formula & space group & system & theory & remark & result & experimental value \\
\hline
MnAuO3 & #11 & - & PET-OMat-S (machine-learned potential) & not the ground state & bulk modulus B 71 GPa & - \\
CdHg3ZnTe5(100) surface & #44 & 9.1 Å film & r2SCAN meta-GGA & - & EA 4.14 eV & - \\
CoPtSe4 & - & neutral vacant cobalt site in a sheet, 36-atom cell & r²SCAN+rVV10 & - & density of states within about 0.4 eV of the Fermi energy 0.411 states/eV per atom & - \\
CaTaIr(100) surface & #129 & 6.7 Å film & BEEF-vdW & doubtful: it includes the strain energy of another functional's geometry & surface energy 1.57 J/m2 & - \\
KInI3 & #146 & - & DFT-LDA & doubtful: it includes the strain energy of another functional's geometry & formation energy -1.12 eV atom⁻¹ & - \\
Yb6O6Se2S & #162 & - & DFT (PBEsol) & - & k at 193 nm 1.583; zero-frequency electronic refractive index (directional average) 2.341; birefringence (ne − no) -0.021 & - \\
TiTe5 & #63 & nanosheet, 1 layer & r²SCAN+D3(BJ) & - & formation energy -0.32 eV atom⁻¹ & - \\
Ag5Se4(001) surface & #87 & 8.6 Å film & HSE06 hybrid DFT & - & calculated electronic band gap 0.00 eV & - \\
La6CO5 & #12 & - & DFT (PBEsol) & - & density of states within about 0.4 eV of the Fermi energy 0.370 states/eV per atom & - \\
Ti2NbPd(110) surface & #123 & 9.0 Å film & r²SCAN+SOC & - & calculated electronic band gap 0.00 eV & - \\
Ti4Cu3Al & #99 & hafnium incorporated on the titanium sublattice (site 2 of 4), 1 in 16 & r2SCAN meta-GGA & - & a-axis lattice constant 3.007 angstrom; lattice parameter c 13.15 angstrom; average distance from the dopant site to its 14 nearest neighbors 2.943 angstrom; volume change per atom 1.089 % & - \\
Li3Zn5Ag6 & #38 & - & AM05 & doubtful: it includes the strain energy of another functional's geometry & Li4Ag3–Zn4Ag3 mixing energy (I4/mmm endmembers as reference) -43.33 meV atom⁻¹ & - \\
alpha-Sr2VO4 & - & indium incorporated on the vanadium sublattice, 1 in 5 & r2SCAN meta-GGA & - & a-axis lattice constant 3.865 angstrom; lattice parameter c 12.65 angstrom; average distance from the dopant site to its 6 nearest neighbors 2.103 angstrom; volume change per atom 3.317 % & - \\
wurtzite MgTe & #186 & arsenic incorporated on the magnesium sublattice, 1 in 18 & r2SCAN meta-GGA & - & calculated largest eigenvalue gap in the neighborhood of the Fermi level 0.853 eV; calculated gap between the highest occupied and lowest unoccupied levels 0.853 eV & undoped MgTe (β, wurtzite, P63mc): band gap 3.49 eV (direct) \\
ScBiTe3 & #160 & nanosheet, 2 layers & HSE06+D3 & - & mean nearest-neighbor separation 2.954 angstrom; thickness excluding van der Waals radii 17.58 angstrom; mean interlayer spacing ⟨d⟩ 10.43 angstrom & - \\
BaInO3 & Pm-3m & neutral Ba-on-In antisite, 35-atom cell & DFT (PBEsol) & - & density of states within about 0.4 eV of the Fermi energy 0.604 states/eV per atom & - \\